Calculated properties

## Fe2Ni5Pt (Pmmm, #47)
EAM (force field) results
lowest Γ-point phonon frequency excluding acoustic modes (imaginary reported as negative): 111.6 1/cm

## GaLa2O6Sc (P4/mmm, #123)
GGA-PBE results
lowest Γ-point phonon frequency excluding acoustic modes (imaginary reported as negative): -120.7 1/cm

## AlAsGaSb (R3m, #160), under biaxial strain of +0.8% in the (0001) plane
PET-OMAD-S (machine-learned potential) results
lowest Γ-point phonon frequency excluding acoustic modes (imaginary reported as negative): 53.62 1/cm

## O3PdSr2 (Immm, #71), uniaxial strain ∥ [001]: +2%
PET-OMat-S+D3(BJ) (machine-learned potential) results
lowest Γ-point phonon frequency excluding acoustic modes (imaginary reported as negative): -145.4 1/cm

## CHfN2V2 (I4/mmm, #139)
GGA-PBEsol results
lowest Γ-point phonon frequency excluding acoustic modes (imaginary reported as negative): 126.3 1/cm

## PtSe, freestanding sheet
r2SCAN meta-GGA results
lowest Γ-point phonon frequency excluding acoustic modes (imaginary reported as negative): 104.3 1/cm

## C3PbSi2 (Imm2, #44)
GGA-PBE results
lowest Γ-point phonon frequency excluding acoustic modes (imaginary reported as negative): 153.6 1/cm

## ordered Sn0.5Si0.5Pb4 (Cm, #8)
GGA-PBEsol results
lowest Γ-point phonon frequency excluding acoustic modes (imaginary reported as negative): 12.84 1/cm